DFT results

crystal, system, method, mean travel of the anions relative to the cations [Å], effective charge of an anion over its travel [e]
O-deficient orthorhombic Pca2_1 HfO₂ with uncompensated vacancies on 3.12% of the O sites, "stress-free, Hf32O62 cell, uniform polarization reversal with oxygen crossing the cation planes, through Pbcm", r2SCAN+rVV10, 0.693, -2.05